| Formula | Space group | System | Method | Result |
|---|---|---|---|---|
| Hf3PtS8 | P2/m | sheet, 1 layer | r²SCAN | CBM effective mass 0.58 mₑ |
| intermetallic CrFe3Co4 | #42 | - | PET-OMat-S (machine-learned potential) | Hill shear modulus 109.8 GPa; Young's modulus (Voigt–Reuss–Hill average) 252.3 GPa; highest Gamma-point phonon wavenumber of the calculated cell 284.0 cm^-1; mixing enthalpy with respect to Pmma CrCo and Pmma FeCo -8.843 meV/atom; isotropic Poisson ratio (VRH) 0.149; longitudinal sound speed in the polycrystalline material 5.522 km/s |